Calculated properties

Q: What does r2SCAN give for rhombohedral LiClF6 (R-3)?
A: The V/N is 12.9 Å^3/atom.

Task: estimate the r2SCAN result for trigonal In2Al4PSb5 (P3m1).
Answer: V/N 29.7 Å^3/atom

Q: What does vdW-DF-cx give for trigonal CuZnO2 (P3m1) (+2% uniaxial strain along [1-100])?
A: The V/N is 11.7 Å^3/atom.

Q: What does HSE06 give for cubic Sc3BiO (Pm-3m)?
A: The V/N is 18.0 Å^3/atom.

Q: What does PBEsol give for monoclinic HfCrIr2 (P2/m)?
A: The V/N is 14.8 Å^3/atom.

Task: estimate the PET-OMAD-S (machine-learned potential) result for Ag4Hg2Sn2SeS3Te4 (Cm) (at 2 GPa).
Answer: V/N 27.1 Å^3/atom

Q: What does LDA give for CoPt4 (I4/mmm)?
A: The V/N is 13.9 Å^3/atom.

Q: What does PET-MAD-S 1.6 (machine-learned potential) give for TaSi6C3Ge4 (R3m)?
A: The V/N is 16.6 Å^3/atom.

Q: What does HSE06 give for monoclinic SbAs3Te6 (P21/m)?
A: The V/N is 32.2 Å^3/atom.

Task: estimate the PBEsol result for hexagonal Hf3Ni3Ge2Si (P-62m) (+1.2% biaxial strain in the (10-10) plane).
Answer: V/N 14.8 Å^3/atom

Task: estimate the r2SCAN+rVV10 result for orthorhombic Sn2SeTe (Pmn21).
Answer: V/N 29.9 Å^3/atom

Task: estimate the LDA result for cubic PuTl3 (Pm-3m) (+3% biaxial strain in the (111) plane).
Answer: V/N 25.7 Å^3/atom